DFT results

Task: estimate the r²SCAN result for orthorhombic SrPbOSe₂ (space group No. 62).
Answer: ΔHf -1.33 eV/atom